First-principles data

ωB97M-V/SMD//B3LYP-D4 with 12 explicit outer waters gives the aqueous half-reaction [MoO2F3(H2O)]⁻ + H⁺ + e⁻ ⇌ [MoOF3(OH)(H2O)]⁻ (remark: the method's mean absolute error on like measurements is 0.19 V) a standard electrode potential relative to the standard hydrogen electrode (SHE) of 0.34 V. PBEsol predicts that tetragonal (P42/nmc) ZrO2 with Bi on 12.5% of the cation sites and compensating vacancies on 3.12% of the O sites (stress-free, one quasi-random Zr28Bi4O62 cell) (remark: the same calculation in r2SCAN+rVV10 missed its lab check; the tetragonal cell is distorted, and is tetragonal only on average) has a mean strain-clamped static permittivity, electronic plus ionic of 44.6, a smallest principal value of ε_r^S (static) of 26.3, an intermediate principal component of the static permittivity tensor (clamped) of 44.2 and a greatest principal value of the static relative permittivity tensor at zero strain change of 63.4. ωB97M-V//ωB97X-D3(BJ) predicts that gaseous (CH3)3CCCHC(O)C(CH3)3 (remark: not checked against measurements) has an AEA of 1.54 eV. optB88-vdW//rev-vdW-DF2 gives the (1 1 1) facet of CuAl₂ (#140) (outer planes as cut: Al2/Al/Cu2/Al at depths of 0.0/0.6/0.8/1.0 Å, axes: 6.0 × 6.0 × 4.9 Å) (remark: not checked against measurements) an electron work function of 4.4 eV. ωB97M-V without VV10//ωB97X-D3(BJ) gives gaseous triazole (name: 1,2,4-triazole) a magnitude of the dipole moment of 2.87 D and an orientationally averaged static electronic polarizability of 6.38 Å^3. scalar-relativistic r2SCAN predicts that the O–Pd pair (neutral atoms, isolated) (lowest-lying state found, measured from the free-atom dissociation limit) (remark: not checked against measurements) has an interaction potential at an internuclear distance of 0.5 Å of 739.7 eV, an interaction potential at an internuclear distance of 0.6 Å of 398.6 eV, an interaction potential at an internuclear distance of 0.7 Å of 219.3 eV, an interaction potential at an internuclear distance of 0.8 Å of 125.1 eV, an interaction potential at an internuclear distance of 0.9 Å of 73.06 eV and an interaction potential at an internuclear distance of 1 Å of 42.55 eV. r2SCAN gives Si_Ir at the Σ3 (111)[11̄0] STGB in CsCl-type IrAl (solute on the most highly compressed Ir site, 0.62 nm² of boundary per solute atom) (remark: not checked against measurements; the solute relaxes over 1 Å off that site) an impurity segregation energy with respect to a substitutional lattice site in bulk IrAl (negative if bound) of -1.27 eV. RPBE//r2SCAN+rVV10 predicts that the reaction H* + H* → H2(g) (recombinative desorption) at neighbouring atoms of two dimers in one row (Si-H and Si-H) on otherwise clean Si(001)-2×1 with one Sb atom substituted at the nearest equivalent top-layer site that is not bonded to the site (2.36 nm² supercell) (remark: not checked against measurements; a bare dimer is flat rather than buckled in some state) has an E_rxn to fully separated products of 1.45 eV and a reaction energy to the adsorbed products, before desorption of 1.95 eV. PBEsol gives randomly located oxygen interstitial defects (O_i) in Al₃Zr (#139) (Al3Zr-type structure, defect concentration 12.0 per 100 sites of the host lattice) a typical d_NN(O–O) of 2.65 Å, a typical interatomic distance from oxygen to the closest zirconium atom of 2.21 Å, a typical interatomic distance from oxygen to the closest aluminum atom of 1.84 Å, a typical d_NN(Zr–Zr) of 3.91 Å, a typical interatomic distance from zirconium to the closest aluminum atom of 2.80 Å and a typical d_NN(Al–Al) of 2.85 Å. HSE06 predicts that wurtzite AlN co-doped with Sr (4.17% of cation sites) and Ti (4.17% of cation sites) (fully relaxed, single Al₄₄Sr₂Ti₂N₄₈ SQS) has a clamped static relative permittivity perpendicular to the c axis of 8.41 and a clamped static relative permittivity along the c axis of 10.70. PBEsol gives the band of the Mo-O stretch of O bonded to Al and Mo (one mode per cell) at the reacting site after the step O-H* + MoF6 → O-MoF5* + HF on hydroxylated α-Al₂O₃(0001) surface with 15.3 bridging OH groups per nm² (1.4 nm² surface cell) (remark: such values missed their lab check in r2SCAN+rVV10; the product may have lower forms) a band position (harmonic approximation) of 853 cm-1. DD-PBE0 on HSE06 geometries gives La at the Hf position in HfZrO₄ (#7) (polar orthorhombic phase, alternating Hf/Zr (001) layers, charge state +2, S = 3/2, approximately C1 symmetry) (remark: a lower, rearranged state exists; the defect's images may have set the spin's place) a total net spin on hafnium atoms of -0.05 electrons, a total net spin on lanthanum atoms of 0.04 electrons, a total net spin on oxygen atoms of 3.05 electrons and a total net spin on zirconium atoms of -0.04 electrons. r2SCAN predicts that a complex of H in an interstitial position and In at the Sn position in cassiterite (SnO₂) (charge 0, C1 symmetry, atom: the defect's H, with 1 O as neighbours) has a largest wavenumber from the one-atom partial Hessian (rest of the lattice frozen) of 3326 cm-1, a ν̃_E (intermediate-stiffness axis, all other atoms fixed) of 1149 cm-1 and a lowest vibrational wavenumber from the single-atom partial Hessian (all other atoms frozen) of 748 cm-1. r2SCAN predicts that LiB (#194) (remark: not checked against measurements; the lattice has imaginary phonons at 295 K in one or more functionals) has an a-axis ρ₀λ figure of merit in the constant-mean-free-path approximation of 61.9 ×10⁻¹⁶ Ω m², a ρ₀λ product along c (constant mean free path approximation) of 7.21 ×10⁻¹⁶ Ω m² and a direction-averaged ρ₀λ product (constant mean free path approximation) of 17.5 ×10⁻¹⁶ Ω m². r2SCAN + T-matrix and Boltzmann transport gives F at the O position in monoclinic HfO₂ (O site with CN = 3, q = -1, excl. free-carrier scattering, direction-averaged) (remark: this method missed its lab check on dopants that give free carriers; the defect's scattering is probably a little low; the change in the bonds probably reaches beyond the atoms calculated; the host's anharmonic force constants fit less well than usual; sensitive to a small gap between the defect's levels) a defect density threshold for 10% suppression of κ_ph at T = 300 K of 6.3e+19 cm^-3. r2SCAN on r2SCAN+rVV10 geometries predicts that a Si atom (bonded to 2 C and 2 N, and to O of the surface) of intact adsorbed SiMe2(NMe2)2 on Mo(110), with half a layer of O in threefold hollows (2×1) (coverage 0.89 per nm²) has an atoms-in-molecules (AIM) charge on Si in the ground state of 2.90 e, an atoms-in-molecules (AIM) charge on Si with the core vacancy present and its charge counted of 2.22 e and a gain in QTAIM electron population of the adsorbate due to the core hole (exaggerates the charge transfer) of 0.54.